PET-OMat-S (machine-learned potential) predicts that the (100) surface of Ag8Ge (space group I4/mmm) (4.3 Å film) has a γ$_{surf}$ of 0.87 J/m^2. LDA predicts that Br substituting for Se in a sheet of NiSe2 (5.56% Br) has a total magnetic moment per cell of 0.999 μB and a max. atomic spin moment m$_{s}$ of 0.182 μB. HISS predicts that a neutral zirconium-on-vanadium antisite defect in a sheet of Zr$_{2}$VSe$_{6}$ (36 atoms per supercell) (remark: doubtful: this k-mesh is coarse for a metal) has a vacuum work function of 6.81 eV. r2SCAN predicts that a neutral gallium vacancy (next to 1 N) in Ga$_{5}$NAs$_{4}$ (space group Imm2, orthorhombic) (30-atom host supercell, chemical potentials taken from the elemental phases) has a formation energy of 3.49 eV.